First-principles data

Calculations on EuIr2Al2 (P4/nmm) (element: Eu) with DFT (r2SCAN) yield a range of the isomer shifts of ¹⁵¹Eu's sites of 0.00 mm/s and a quadrupole coupling of ¹⁵¹Eu of 1.00 mm/s.